HSE predicts that Ta-site La in B-Ta2O5 has a closest lanthanum–oxygen distance, charge state -2 of 2.19 Å and an off-center distance of the La dopant, charge state -2 of 0.24 Å. r²SCAN predicts that Si-site La in zircon-type ZrSiO4 has a closest lanthanum–oxygen distance, charge state +3 of 2.06 Å, an off-center distance of the La dopant, charge state +3 of 1.23 Å, a closest lanthanum–oxygen distance, charge state +1 of 2.12 Å, an off-center distance of the La dopant, charge state +1 of 0.75 Å, a closest lanthanum–oxygen distance, charge state 0 of 2.03 Å and an off-center distance of the La dopant, charge state 0 of 0.79 Å.